Calculated properties

formula  space group  case  theory  remark  highest phonon wavenumber at q = 0 (without LO–TO splitting) [cm⁻¹]
CuHfNiPd  Pmmm  -  PET-OMat-S (machine-learned potential)  without LO-TO splitting  218
NbO$_7$Sr$_2$Ta  Cm  -4.5% (001) biaxial strain, out-of-plane dimension fixed  DFT (PBEsol)  without LO-TO splitting  941